With r2SCAN, we obtain for a substitutional Ga impurity at the Al site neighboring the O self-interstitial in α-alumina (space group R-3c, no. 167) (charge 0, atom: Al with 7 O at 1.84 to 2.28 Å, 1.8 Å from the defect) an Al Bader charge q (ground state) of 2.53 e and a change in Al Bader charge relative to the perfect crystal of 0.01 e.